DFT results

amorphous In-Ga oxide (In:Ga = 2:1), O atom (bonded to 2 In and 1 Ga; 2.82 Å from the defect) at an O vacancy holding one H (charge +1; as H on metal; the missing O was bonded to 2 In and 1 Ga; nearest metals Ga at 1.9 Å, In at 2.1 Å, In at 2.4 Å, Ga at 3.0 Å and In at 3.1 Å) by r2SCAN (remark: not checked against measurements; a learned potential made the glass; without the cell's charged background, about 0.2 eV higher per unit of positive charge; with the core hole its sign may differ) -> initial-state O 1s binding-energy shift (relative to its element's mean in the defect-free film) 0.42 eV, initial-state O 1s binding-energy shift (relative to the same atom without the defect) 0.38 eV
amorphous multicomponent oxide with In, Ga and Zn cations in a mole ratio of 2:3:1, O atom (bonded to 1 In and 2 Ga; 2.81 Å from the defect) at an O vacancy holding one H (charge +1; as H on metal; the missing O was bonded to 1 In, 2 Ga and 1 Zn; nearest metals Ga at 2.0 Å, Zn at 2.1 Å, In at 2.3 Å, Ga at 2.4 Å and Ga at 3.4 Å) by r2SCAN (remark: not checked against measurements; a learned potential made the glass; includes a lasting rearrangement of the glass; without the cell's charged background, about 0.2 eV higher per unit of positive charge; with the core hole its sign may differ) -> initial-state O 1s binding-energy shift (relative to its element's mean in the defect-free film) 0.20 eV, initial-state O 1s binding-energy shift (relative to the same atom without the defect) -0.03 eV